DFT results

| Formula | Case | Theory | Remark | Result |
|---|---|---|---|---|
| 4H-carborundum | substitutional Al impurity at the Si site adjacent to a C vacancy (Al_Si–V_C), 4H polytype, charge -1, Cs symmetry, atom: the defect's Al, with 3 C as neighbours | r2SCAN | the ground state's spin is unsure | largest wavenumber from the one-atom partial Hessian (rest of the lattice frozen) 444 1/cm; ν̃_E (intermediate-stiffness axis, all other atoms fixed) 385 1/cm; Einstein wavenumber along the softest principal axis (all other atoms fixed) 264 1/cm |
| bare Ge(100), with buckled dimers (p(2×2)) | reaction SiH3(NiPr2) → SiH3* + NiPr2* (dissociative adsorption), 1.28 nm² cell | RPBE//r2SCAN+rVV10 | not checked against measurements | precursor-state adsorption energy before reaction (negative = bound) 0.23 eV; energy of the product relative to the separated reactants 0.40 eV; reaction energy relative to the separated reactants, product at the best site found 0.08 eV |
| nitrided 4H-SiC(11-20)/SiO2 stack | C atom (bonded to 1 C at 1.65 Å and 3 Si at 1.91 to 1.95 Å; bonded to the added C; 5.5 Å into the 4H-SiC from the interface) at C on Si's site (charge 0; 6.8 Å into the 4H-SiC from the interface) in a stack | PBEsol ΔSCF on HSE06 geometries | atoms' shifts narrowly missed their lab check; one small model of the interface | EB(C 1s) − ⟨EB⟩(C 1s inside defect-free 4H-SiC) 0.62 eV; initial-state C 1s CLS vs. the mean line of the defect-free 4H-SiC interior 0.72 eV; C 1s final-state shift with respect to the mean line in the interior of pristine 4H-SiC -0.10 eV |
| amorphous SiO2 with 4.1 F per nm² | etch step (*O)2SiF2 + HF(g) + H2O(g) → (*O)SiF3 + *OH + H2O(g) (HF breaking the Si-O back bond, with H2O as the proton's relay; once the site has reacted with 1 HF), at the Si that starts bonded to F at 1.56, F at 1.57, O at 1.60 and O at 1.60 Å, whose 1.60 Å bond breaks, 1.45 nm² cell | HSE06-D3(BJ)//r2SCAN+rVV10 | r2SCAN+rVV10 missed its lab check on barriers; a barrierless path may exist; a higher saddle may lie on the way; one patch of a glass that a learned potential made; one site of one small amorphous model; the saddle covers only a later part of the step; the surface is metastable, as it has a lower form | activation energy Ea with respect to the adsorbed reactant state 0.25 eV; E(TS) − E(separated reactants) -0.63 eV; largest forward energy span between any two states of the reaction profile, including desorption 0.52 eV |